{"compound": "4H-SiC(0001), with one H on each top Si atom", "system": "etch step (*C)3SiH + HCl(g) → (*C)3SiCl + H2(g) (HCl replacing H), 0.98 nm² cell", "method": "r2SCAN+rVV10", "remark": "on the hexagonally stacked one of this polytype's two terraces", "ZPE(TS) − ZPE(adsorbed reactant) [eV]": -0.02, "zero-point energy correction to the TS energy with respect to the isolated reactants [eV]": -0.01, "ZPE(adsorbed reactant state) − ZPE(separated reactants) [eV]": 0.01, "zero-point correction ΔE_ZPE to the energy of reaction from isolated reactants to isolated products [eV]": -0.10}
{"compound": "gas-phase dissociation MoO2Et⁻ (rearranged) → Mo(O)Et + O⁻", "method": "ωB97M-V//ωB97X-D3(BJ)", "remark": "not checked against measurements", "dissociation energy D_0 [eV]": 7.91}
{"compound": "Ce-doped wurtzite Zn0.67Mg0.33O with Ce on 4.17% of cation sites and charge-compensating vacancies on 4.17% of cation sites", "system": "relaxed lattice parameters and positions (zero stress), one Zn28Mg16Ce2O48 SQS, no configurational averaging", "method": "r2SCAN", "remark": "not checked against measurements", "a-axis lattice constant [Å]": 3.296, "c-axis length [Å]": 5.085}
{"compound": "Al0.67Sc0.33N:La (16.7 cat%), layered hexagonal structure with the layers fixed flat", "system": "relaxed lattice parameters and positions (zero stress), one Al24Sc16La8N48 SQS, no configurational averaging", "method": "r2SCAN+rVV10", "remark": "not checked against measurements", "relative energy (wurtzite phase = 0) [meV per formula unit]": 150.2}
{"compound": "Ir", "space_group": "Fm-3m, No. 225", "system": "randomly distributed H interstitials, defect-to-lattice-site ratio 2.9:100, frozen ions, orientationally averaged", "method": "LDA + Kubo-Greenwood on PBEsol geometries", "remark": "not checked against measurements; the extrapolation to zero broadening is over 20% unsure; spin-orbit coupling, which is left out, would probably raise it", "ρ0 [μΩ·cm]": 0.69, "residual resistivity per unit defect concentration [μΩ cm per % of sites]": 0.24}
{"compound": "WN (tungsten nitride)", "space_group": "Pm-3m, No. 221", "system": "titanium interstitial migration", "method": "optB86b-vdW on r2SCAN geometries", "remark": "not checked against measurements; a lower path may be missing", "migration barrier in all three dimensions [eV]": 6.16, "solution energy at the highest saddle point, relative to bulk Ti [eV]": 3.45}
{"compound": "monoclinic (P21/c) Hf0.5Zr0.5O2 with La on 6.25% of the cation sites and compensating vacancies on 1.56% of the O sites", "system": "clamped to the polar phase's (111) plane at +2% biaxial strain, in its own lowest orientation, one quasi-random Hf15Zr15La2O63 cell", "method": "LDA", "remark": "not checked against measurements", "average low-frequency dielectric constant at constant strain": 20.2, "ε⊥ at constant strain (long axis ≈55°, twofold axis ≈55° to the film normal, normal within the obtuse monoclinic angle)": 20.6, "orientationally averaged ε∞": 5.28, "ε_min^S (static, smallest principal value)": 17.5, "intermediate principal static dielectric constant (strain-clamped)": 21.0, "highest principal component of the static clamped-strain permittivity": 22.2}
{"compound": "vacancy of W beside O on Se's site in free-standing monolayer 2H-WSe2", "method": "r2SCAN+rVV10", "remark": "a lower bound, as the guest's own compounds aren't counted; not checked against measurements", "formation energy in charge state 0, W-rich conditions, with O in equilibrium with O2 gas [eV]": 2.50, "formation energy in charge state 0, Se-rich conditions, with O in equilibrium with O2 gas [eV]": 1.69}
{"compound": "gaseous MoCp2F2", "system": "name: bis(cyclopentadienyl)difluoromolybdenum", "method": "ωB97M-V//ωB97X-D3(BJ)", "proportion of Mo 4d character in the vertically ionised molecular orbital [%]": 68, "proportion of C 2p character in the vertically ionised molecular orbital [%]": 16, "proportion of F 2p character in the vertically ionised molecular orbital [%]": 12, "r.m.s. radius of the orbital that loses an electron on vertical ionisation [Å]": 1.6}
{"compound": "gas-phase bond fission of CF3CH2OH yielding CF2CH2OH + F", "system": "parent molecule: 2,2,2-trifluoroethanol", "method": "ωB97M-V//ωB97X-D3(BJ)", "remark": "not checked against measurements", "BDE(0 K) [eV]": 5.46}
{"compound": "substrate-free Hf0.5Zr0.5O2 film 8 cation layers thick, cut parallel to the (100) plane of the tetragonal P42/nmc crystal", "system": "indices defined for lattice constants 3.6, 3.6, 5.2 Å, hafnium and zirconium occupying alternate planes, double-sided adsorption with 4 H2O per side in a 37 Å² cell", "method": "r2SCAN+rVV10", "remark": "not checked against measurements; some molecules are loosely bound and turn easily; sensitive to the arrangement of H", "absolute vacuum-level difference between the two surfaces [eV]": 0.00}
{"compound": "amorphous InGaZnO4 of low density (5.53 g/cm³)", "system": "Zn atom (bonded to 4 O; 2.89 Å from the defect) at interstitial H (charge -1; as a hydroxyl; nearest metals Ga at 2.4 Å, In at 2.8 Å, In at 2.8 Å, Ga at 2.9 Å and Zn at 2.9 Å)", "method": "r2SCAN", "remark": "such values missed their lab check; a learned potential made the glass; it may ionize in a larger cell; metals trap two of the electrons, and in HSE06 such forms are almost never as stable as charge +1; includes a lasting rearrangement of the glass; the sign means little, as η is near 1", "⁶⁷Zn NMR quadrupolar coupling parameter C_Q [MHz]": 18.6, "asymmetry parameter η of the electric field gradient tensor": 0.93}
{"compound": "SiHCl(ads) → SiH(ads) + Cl(ads) on tetragonal MoSi2(110) (Mo/Si termination)", "method": "optB88-vdW//rev-vdW-DF2", "remark": "the same calculation in rev-vdW-DF2 missed its lab check", "forward barrier Ea,fwd, referenced to the adsorbed reactant [eV]": 0.06}
{"compound": "the reaction Ru(PF2)2* → Ru(PF2)* + PF2* on Ru(0001)", "method": "r2SCAN+rVV10//rev-vdW-DF2", "remark": "this method puts whole depositions too far uphill", "reaction energy with each species adsorbed separately [eV]": 0.16}
{"compound": "first transition state in the aqueous cleavage of the Sn-O bond of Sn(CH3)(OH)2-OSn(OH)2CH3 (a cluster model of a tin-oxo resist) by Cl⁻", "system": "3 further explicit waters, etchant at 1 mol/L, a path on which the metal first binds the new group; at this point: Sn-Cl forms", "method": "ωB97M-V/SMD//B3LYP-D4", "Sn(central)–O(leaving) Wiberg index": 0.27, "partial charge on the central Sn from IAO population analysis [e]": 1.81, "IAO charge on the leaving O [e]": -0.87, "Sn-Cl Wiberg bond order (forming bond)": 0.08}
{"compound": "gas-phase reaction BCl2(NHMe) → BHCl2 + HN=CH2", "method": "ωB97M-V//PBE0-D3(BJ)", "remark": "not checked against measurements", "ΔH‡_298K for a single step [kJ/mol]": 273.4, "activation Gibbs energy ΔG‡ at 298 K and 1 bar for a single step [kJ/mol]": 276, "activation Gibbs energy ΔG‡ at 500 K and 1 bar for a single step [kJ/mol]": 277, "activation Gibbs energy ΔG‡ at 700 K and 1 bar for a single step [kJ/mol]": 279}
{"compound": "amorphous mixed oxide of indium, gallium and zinc in the atomic proportions 1:2:1", "system": "H atom (neighbours Zn at 1.86 Å (which has 3 O), In at 2.09 Å (5 O); nearest O at 2.67 and 2.71 Å; H at 0.930 Å) at an O vacancy holding two H (charge +1; as H2; the missing O was bonded to 2 In, 1 Ga and 1 Zn; nearest metals Zn at 2.3 Å, In at 2.3 Å, In at 2.5 Å, Ga at 2.5 Å and In at 3.3 Å)", "method": "HSE06 on r2SCAN geometries", "remark": "a learned potential made the glass; this form is never the stable one in HSE06", "s-orbital spin population in the atom's PAW sphere [electrons]": 0.056}
{"compound": "single Rh adatom on a pseudomorphic Cu monolayer on Rh(111)", "method": "r2SCAN+rVV10", "remark": "not checked against measurements; the slab's magnetism may be an artefact; the added element's arrangement is assumed", "minimum activation energy for surface diffusion by hopping [eV]": 0.064, "energy barrier for the exchange mechanism with a surface atom [eV]": 0.177}
{"compound": "splitting of Al(CH3)I2* into AlI2* and CH3* on the Al3Ti(110) surface with aluminum as the outermost layer", "method": "harmonic transition-state theory on optB88-vdW//rev-vdW-DF2", "remark": "the same calculation in rev-vdW-DF2 missed its lab check on barriers", "log10 k_fwd (s⁻¹) at 200 °C": 8.8, "log10 k_fwd (s⁻¹) at 300 °C": 9.3, "log10 k_fwd (s⁻¹) at 400 °C": 9.7, "log10 of the site-normalized backward rate constant in s⁻¹ at unit coverages, 300 °C": 10.9, "log10 of the reactive sticking probability at 300 °C": 0.0}
{"compound": "e + ZnCl2(OH2) → Cl + ZnCl(OH2)+ + 2e (dissociative ionization, gas phase)", "method": "r2SCAN-D4//ωB97X-D3(BJ)", "remark": "not checked against measurements", "thermochemical threshold at 0 K [eV]": 11.40}
{"compound": "[GeF4(OH)(H2O)]⁻(aq)", "system": "six-coordinate octahedral, total spin 0", "method": "B3LYP-D4/C-PCM with 12 explicit outer waters", "average germanium–fluorine bond length [Å]": 1.837, "d_avg(Ge–OH) [Å]": 1.836, "⟨r(Ge–OH2)⟩ [Å]": 1.980, "H-bond count with outer waters (solute as donor)": 3, "number of solute–outer water hydrogen bonds with the solute as acceptor": 7}
{"compound": "Si–H bond-breaking reaction of Si(OH)2F-H with HF in water", "system": "3 additional explicit water molecules, 1 M etchant, associative pathway, not the lowest path found", "method": "PBE0-D3(BJ)/SMD//B3LYP-D4", "remark": "this method missed its lab check", "Gibbs energy of activation at 25 °C taken as the largest increase from the reactants or any preceding minimum [kJ/mol]": 67.6}
{"compound": "amorphous In-Ga-Zn oxide (In:Ga:Zn = 1:4:1)", "system": "Ga atom (bonded to 4 O at 1.81 to 1.90 Å), defect-free, quenched sample 1", "method": "HSE06 on r2SCAN geometries", "remark": "such values missed their lab check; a learned potential made the glass", "⁷¹Ga quadrupolar coupling constant C_Q [MHz]": 16.0}
{"compound": "reaction MoO2I2(g) + 4 BH3(g) → Mo(s) + 2 BH2OH(g) + 2 BH2I(g) + H2(g)", "method": "ωB97M-V with measured sublimation enthalpies", "remark": "this method missed its lab check", "ΔH_298K for the reaction [eV]": -5.20}
{"compound": "HN(CH3)2 adsorbed on Si-terminated MnP-type RhSi(011) (axes b < a < c)", "method": "rev-vdW-DF2", "shortest N-Si distance (adsorbate N, surface Si) [Å]": 1.98, "d(C–N) in the adsorbate [Å]": 1.49}
{"compound": "diamond cubic Si", "space_group": "Fd-3m", "system": "Au on Si's site next to interstitial C, charge -2, spin 1/2, about Cs symmetry, nucleus: Si with 4 Si at 2.30 to 2.36 Å, 3.35 Å from the atom with the most spin, mean of 2 alike", "method": "r2SCAN on HSE06 geometries", "remark": "another electronic state than HSE06's", "net unpaired spin inside the atomic Voronoi polyhedron [electrons]": 0.039}
{"compound": "SiO2 on Si0.75Ge0.25(110) strained to Si", "system": "Si atom (bonded to 4 O at 1.61 to 1.63 Å; 5.5 Å into the amorphous SiO2 from the interface) in a stack", "method": "PBEsol ΔSCF on HSE06 geometries", "remark": "atoms' shifts narrowly missed their lab check; one small model of the interface; the frozen core made Si's shifts 12% too large in test molecules; includes this model's interface dipole", "Si 2p binding energy shift relative to the average inside the Si0.75Ge0.25 layer [eV]": 3.60, "initial-state component of the silicon 2p chemical shift from the mean peak position inside the Si0.75Ge0.25 [eV]": 1.23, "Si 2p final-state shift vs. the mean BE inside the Si0.75Ge0.25 layer [eV]": 2.37}
{"compound": "TiB2 (titanium boride)", "space_group": "P6/mmm, No. 191", "system": "ruthenium interstitial migration", "method": "RPBE on r2SCAN geometries", "remark": "not checked against measurements; may not be converged with the cell's size", "solution energy at the highest saddle point, relative to bulk Ru [eV]": 10.77}
{"compound": "unsupported 8-cation-layer (110) slab cleaved from ferroelectric o-ZrO2 (Pca21)", "system": "polar axis: c, surface substitution: one O by 2 F, substitutions per face: 1, cell area: 37 Å²", "method": "one-shot HSE06 on r2SCAN+rVV10 orbitals and geometries", "remark": "not checked against measurements; the k-mesh can miss a band edge", "χ (bulk CBM, two-surface average) [eV]": 3.35}
{"compound": "amorphous Ga2O3", "system": "Ga atom (neighbours O at 1.89, 1.90, 1.93, 1.96 and 1.99 Å; nearest metal Ga at 2.94 Å; 4.72 Å from the defect) at an O vacancy (charge +1; the missing O was bonded to 3 Ga; nearest metals Ga at 1.7 Å, Ga at 1.9 Å, Ga at 2.5 Å, Ga at 3.0 Å and Ga at 3.5 Å)", "method": "LAK on r2SCAN geometries", "remark": "not checked against measurements; a learned potential made the glass; the isotropic part lacks core polarization; this form is never the stable one in HSE06", "⁶⁹Ga isotropic hyperfine coupling constant [MHz]": 57.1, "⁶⁹Ga hyperfine tensor eigenvalue closest to zero [MHz]": 53.5, "principal value of A(⁶⁹Ga) with the second-largest magnitude [MHz]": 54.0, "largest-magnitude principal value of the ⁶⁹Ga hyperfine tensor [MHz]": 63.9}
{"compound": "YNi4Si", "space_group": "Cmmm", "system": "with the a axis shorter than b", "method": "r2SCAN + spin-orbit coupling", "remark": "not checked against measurements", "areal ballistic conductance for transport normal to the (001) plane [×10¹⁵ S/m²]": 0.678, "areal ballistic conductance for transport normal to the (100) plane [×10¹⁵ S/m²]": 0.578, "areal ballistic conductance for transport normal to the (010) plane [×10¹⁵ S/m²]": 0.727, "areal ballistic conductance for transport normal to the (110) plane [×10¹⁵ S/m²]": 0.609, "areal ballistic conductance for transport normal to the (101) plane [×10¹⁵ S/m²]": 0.643, "areal ballistic conductance for transport normal to the (011) plane [×10¹⁵ S/m²]": 0.715}
{"compound": "amorphous WO3 with 4.1 OH/nm² (model of the native oxide on W)", "system": "tricarbonyl(trimethylenemethane)ruthenium adsorbed on a full inhibitor layer of acetic acid (bound by AcOH + OH* → C2H3O2* + H2O; 3.4 per nm²), less one molecule per cell,, 1.46 nm² of surface per supercell", "method": "r2SCAN+rVV10", "remark": "not checked against measurements; one patch of a glass that a learned potential made", "molecular adsorption energy, E(surface + molecule) − E(surface) − E(molecule) [eV]": -0.78}